HSE gives Ta2Si (I4/mcm) (-1.2% axial strain in the [100] direction) (remark: without LO-TO splitting) a highest zone-center phonon of 434 cm⁻¹.

GGA-PBEsol predicts that SrNiTeO6 (P312) (remark: without LO-TO splitting) has a highest zone-center phonon of 676 cm⁻¹.

GGA-PBEsol gives CaAlLaAg (P4mm) (remark: without LO-TO splitting) a highest zone-center phonon of 215 cm⁻¹.

r²SCAN predicts that KB3S5 (P1) (+2.4% uniaxial strain along [010], other dimensions held) (remark: without LO-TO splitting) has a highest zone-center phonon of 960 cm⁻¹.

GGA-PBEsol predicts that PbCdSn2Se4 (C2/m) (+3% biaxial strain in the (010) plane, other dimensions held) (remark: without LO-TO splitting) has a highest zone-center phonon of 142 cm⁻¹.

r²SCAN predicts that ordered PbS0.4Te0.6 (C2/m) (remark: without LO-TO splitting) has a highest zone-center phonon of 207 cm⁻¹.

MACE-MPA-0 (machine-learned potential) gives NiCoO2 (R-3m) ((0001)-plane biaxial strain: +2.4%) (remark: without LO-TO splitting) a highest zone-center phonon of 595 cm⁻¹.

PET-OMAD-S (machine-learned potential) gives TaRh2Zn (I4/mmm) (remark: without LO-TO splitting) a highest zone-center phonon of 211 cm⁻¹.

PET-OMat-S (machine-learned potential) predicts that TiV3C4 (Pmm2) (remark: without LO-TO splitting) has a highest zone-center phonon of 688 cm⁻¹.

GGA-PBEsol predicts that CdZnIn4O8 (R3m) ((0001)-plane biaxial strain: +1.6%) (remark: without LO-TO splitting) has a highest zone-center phonon of 596 cm⁻¹.

GGA-PBEsol predicts that TiAgNiAl (F-43m) (remark: without LO-TO splitting) has a highest zone-center phonon of 276 cm⁻¹.

HSE predicts that TaVRu2 (P4/mmm) (fixed ZrVRu2 cell) (remark: without LO-TO splitting) has a highest zone-center phonon of 227 cm⁻¹.

GGA-PBEsol gives VTaC (R3m) (remark: without LO-TO splitting) a highest zone-center phonon of 706 cm⁻¹.

r²SCAN predicts that IrIn6 (P4/mmm) (at 3 GPa) (remark: without LO-TO splitting) has a highest zone-center phonon of 172 cm⁻¹.

MACE-MPA-0 (machine-learned potential) gives Ag3SbTe4 (I-42m) (remark: without LO-TO splitting) a highest zone-center phonon of 157 cm⁻¹.

HSE predicts that WAlO4 (C2/m) ((010)-plane biaxial strain: -1%) (remark: without LO-TO splitting) has a highest zone-center phonon of 932 cm⁻¹.